DFT results

Calculations on cleavage fracture along a (110) sheet of H_i defects in GaAs [F-43m] (4.4 H/nm² (1 per primitive 2D cell) in the cleavage plane, charge-neutral cell, interlayer spacing of 2.00 Å at the cut, both faces terminated by Ga and As) with DFT (r2SCAN) (remark: not checked against measurements; the guests' form in the crystal is probably only metastable) yield a relaxed ΔW_sep per H atom (bulk-to-surface E_seg, negative if embrittling) of -1.22 eV, a relative shift of the relaxed separation work from the pure-crystal value of -60.3 % and a relaxed work of separation W_sep (both surfaces combined) of 0.566 J/m2.